{"compound": "ScKTe2", "space_group": "R3m", "method": "DFT (PBEsol)", "remark": "doubtful", "static relative permittivity": 15.0}
{"compound": "MgZnO2", "space_group": "P3m1", "system": "+4.5% uniaxial strain along [0001]", "method": "DFT (r2SCAN)", "lattice parameter a [angstrom]": 3.219, "c [angstrom]": 5.361, "density [g/cm3]": 4.199, "mean nearest-neighbor separation [angstrom]": 1.980, "shortest bond length from Zn to its first coordination sphere [angstrom]": 1.994, "first-shell Zn bond distance (max.) [angstrom]": 1.997}